When LuScTa2O8 (space group P2) (+1.6% biaxial strain in the (001) plane) is calculated with DFT (PBE), the mean in-plane stress, positive in tension is 4.180 GPa.

When SrTiO3 (strontium titanium trioxide) (space group Amm2) is calculated with SCAN, the mean electron effective mass is 0.62 m_e. Experiment gives SrTiO3 (Pm-3m) an electron mass of 1.3 m_e (density-of-states, degenerate n-type, Schottky barrier tunnelling).

We ran DFT (PBEsol) on GeSi2O6 (space group C222) (-2.4% biaxial strain in the (001) plane) and found that its longest distance from Si to its first shell of neighbours is 1.617 Å and its strain normal to the (001) plane is 2.908 %.

We ran DFT (PBE) on Ti3N2O3 (space group Cm) (-0.5% biaxial strain in the (010) plane) and found that its energy relative to the unstrained cell is 0.600 meV/atom and its mean in-plane stress, positive in tension is -1.426 GPa.

We ran DFT (PBE) on La3Ti2N3O4 (space group I-4m2) (+2% uniaxial strain along [110]) and found that its mean electron effective mass is 0.48 m_e.

We ran DFT-LDA on ZrSiN2O (space group Cc) and found that its mean electron effective mass is 2.32 m_e.

When MnAl2Te4 (space group Fmm2) is calculated with MACE-MPA-0 (machine-learned potential), the volume is 32.3 Å³/atom.

When Sc2Bi2Te3 (space group R-3m) is calculated with DFT-LDA, the density of states within about 0.2 eV of the Fermi level is 0.265 states/eV per atom.

When Ag9InSb2 (space group P-6m2) is calculated with optB88-vdW, the calculated band gap is 0.00 eV.

When SbInSe2Te (space group R3m) is calculated with SevenNet-l3i5+D3(BJ) (machine-learned potential), the volume is 26.7 Å³/atom.

We ran PET-OMat-S (machine-learned potential) on ZrN (zirconium(III) nitride) (space group P63/mmc) (+2.25% biaxial strain in the (10-10) plane) (remark: without LO-TO splitting) and found that its highest zone-center phonon frequency is 584 cm-1.

We ran DFT (PBE) on InB3N4 (space group P-43m) and found that its static dielectric constant is 14.4.